DFT results

Sn diffusion along the Σ3 (112)[1-10] symmetric tilt grain boundary in fcc Rh
functional: RPBE
remark: the same calculation in r2SCAN missed its lab check
diffusion barrier of the Sn_RhV_Rh pair along [11̄0]: 1.19 eV
diffusion barrier of the Sn_RhV_Rh pair along [111̄]: 1.42 eV
migration energy of the Sn interstitial or interstitialcy along [11̄0]: 0.82 eV
migration energy of the Sn interstitial or interstitialcy along [111̄]: 0.96 eV